Within HSE06, B on C's site next to Mg on C's site in C in Fd-3m (charge 0, spin 1/2, about Cs symmetry, nucleus: C with 4 C at 1.53 to 1.55 Å, 2.34 Å from the atom with the most spin, mean of 2 alike) is found to have a ¹³C Fermi contact term a of 28.0 MHz, a ¹³C anisotropic hyperfine parameter b (A∥ = a + 2b) of 5.28 MHz, a Voronoi atomic spin population ρ of 0.039 electrons, a local s-channel spin population (PAW-sphere projection) of 0.005 electrons and a site-projected net spin of p character (PAW sphere) of 0.025 electrons.
Within HSE06, Si-site Al neighboring a Si antisite on the C site in 4H-CSi in P6<sub>3</sub>mc, No. 186 (4H polytype, charge 0, spin 1/2, on the quasi-cubic site of C and the quasi-cubic site of Si, about C3v symmetry, nucleus: C with 4 Si at 1.87 to 1.90 Å, 3.2 Å from the atom with the most spin, mean of 3 alike) is found to have a ¹³C Fermi contact term a of 11.9 MHz, a ¹³C anisotropic hyperfine parameter b (A∥ = a + 2b) of 3.15 MHz, a Voronoi atomic spin population ρ of 0.030 electrons, a local s-channel spin population (PAW-sphere projection) of 0.002 electrons and a site-projected net spin of p character (PAW sphere) of 0.016 electrons.